{"formula": "hydroxylated α-cristobalite SiO₂(101) (single silanols, 4.9 OH/nm²)", "case": "band of the Si-O stretch of OH bonded to Si (mixed with the motion of the slab's own bonds; bend of OH bonded to Si; the higher in wavenumber of 2 such; 2 modes per cell) at the reacting site after the step O-H* + SiMe3(OEt) → O-SiMe2(OEt)* + CH4, supercell cross-section 1.6 nm²", "xc": "rev-vdW-DF2", "remark": "the product may have lower forms", "average length of the stretching bonds [Å]": 1.630}